Computed values

SnSi3 (space group P-4m2), +1.5% biaxial strain in the (001) plane
functional: PBE0
computed E_g^dir: 1.819 eV

PbSiGe2 (space group P-4m2), under biaxial strain of +1% in the (001) plane
functional: r²SCAN
average volume per atom: 26.3 Å³ per atom

B1 mercury telluride
functional: GGA-PBEsol
remark: doubtful
energy difference ΔE with respect to the wurtzite phase: 50.36 meV/atom

NdVZn5 (space group Pnma)
functional: GGA-PBE
remark: 4f levels left out
computed E_CBM − E_VBM over the mesh k-points only (may exceed the true E_g, taken as 0 if below 0.1 eV): 0.00 eV

L12 Au3Ni, 2 GPa
functional: r²SCAN
remark: doubtful
DOS near E_F (about ±0.2 eV): 0.565 states/eV per atom

ScSbO4 (space group I-4)
functional: GGA-PBEsol
lowest zone-center optical phonon frequency (negative if imaginary): 58.91 cm^-1
mean electronic dielectric constant ε_∞: 2.434
mean long-wavelength refractive index: 1.560
birefringence Δn (n_e − n_o): 0.004

silver iodide (space group Fm-3m), under biaxial strain of +0.8% in the (001) plane
functional: GLLB-SC
computed bandgap energy: 0.84 eV
observed: unstrained AgI (phase not stated): band gap = 2.9 eV (approximate)

ZnN2O6 (space group Pa-3)
functional: GGA-PBEsol
harmonic mean of the directional hole effective masses: 3.402 mₑ